Computed values

Calculations on In1 Sc6 Zr3 in P2_1/m with r2SCAN meta-GGA yield an average volume per atom of 23.7 Å³/atom.